Computed values

We ran HSEsol on the (11-20) surface of C40 TaSi2 (space group P6_422) (t_film = 10.3 Å) (remark: doubtful: it includes the strain energy of another functional's geometry) and found that its surface energy σ is 2.68 J m⁻².